Q: What does r2SCAN+rVV10 give for Ca(OH)Cl (P3m1)?
A: The me* in the ab plane is 0.44 m₀ and the me* along c is 0.43 m₀.

Task: estimate the r2SCAN+U result for Ag2MgMn2O6 (R-3, no. 148).
Answer: me* in the ab plane 1.6 m₀ and me* along c 2.7 m₀

Task: estimate the r2SCAN+rVV10 result for K2HgSnS4 (C2, no. 5).
Answer: electron effective mass along a direction 19° from the reciprocal axis c* 0.25 m₀, effective mass mn* for electrons 19° away from the a axis 0.52 m₀ and conduction-band effective mass along b 0.57 m₀

Task: estimate the r2SCAN+rVV10 result for Tl3Pr2DyTe6 (C2/m, no. 12).
Answer: me*[100] 0.40 m₀, conduction-band effective mass along b 0.48 m₀ and electron effective mass perpendicular to the ab plane 3.4 m₀

Task: estimate the r2SCAN result for KGaP4O12 (C2/m, no. 12).
Answer: effective mass mn* for electrons 3° away from the c axis 0.56 m₀, conduction-band effective mass along b 0.63 m₀ and electron mass in a direction 3° away from the perpendicular to the b–c plane 0.65 m₀

Q: What does r2SCAN give for BiTaO4 (Cm, no. 8)?
A: The me* along c is 0.46 m₀, the conduction-band effective mass along b is 0.57 m₀ and the effective electron mass along a* is 7.5 m₀.

Task: estimate the r2SCAN+rVV10 result for K2Sc2HfSe6 (C2/m, no. 12).
Answer: conduction-band effective mass along b 0.51 m₀, effective mass mn* for electrons 2° away from the a axis 0.58 m₀ and electron effective mass along a direction 2° from the reciprocal axis c* 1.8 m₀

Q: What does r2SCAN+U give for AgFeP2O7 (P21/c)?
A: The electron effective mass along a direction 12° from [101] is 46 m₀.

Task: estimate the r2SCAN result for Li2S5O16 (C2/c, no. 15).
Answer: conduction-band effective mass along b 0.98 m₀, electron mass in a direction 2° away from the perpendicular to the b–c plane 1.0 m₀ and effective mass mn* for electrons 2° away from the c axis 1.2 m₀

Q: What does r2SCAN+rVV10 give for Fr2Ag2ZrSe4 (C222, no. 21)?
A: The conduction-band effective mass along b is 0.30 m₀, the me*[100] is 0.34 m₀ and the me* along c is 0.45 m₀.

Task: estimate the r2SCAN result for Na3Sc2USe6 (C2/m, no. 12).
Answer: conduction-band effective mass along b 0.48 m₀, effective mass mn* for electrons 9° away from the a axis 0.51 m₀ and electron effective mass along a direction 9° from the reciprocal axis c* 1.0 m₀

Q: What does r2SCAN+rVV10 give for ZrSeS (Pmn21, no. 31)?
A: The conduction-band effective mass along b is 0.54 m₀, the me*[100] is 0.83 m₀ and the me* along c is 16 m₀.

Q: What does r2SCAN+U give for CsBe2UCl8 (R-3, no. 148)?
A: The me* in the ab plane is 37 m₀.

Task: estimate the r2SCAN+rVV10 result for Cs2Zn3GeP4 (C222, no. 21).
Answer: me* along c 0.19 m₀, me*[100] 0.19 m₀ and conduction-band effective mass along b 5.1 m₀

Task: estimate the r2SCAN+rVV10 result for Na3Tm3TeSe8 (R-3m).
Answer: me* in the ab plane 0.29 m₀ and me* along c 0.62 m₀

Q: What does r2SCAN+U give for rhodonite (CaMn4Si5O15)?
A: The electron effective mass along a direction 6° from [111] is 0.45 m₀, the effective mass mn* for electrons 20° away from the a axis is 0.46 m₀ and the me* at 21° from b is 0.49 m₀.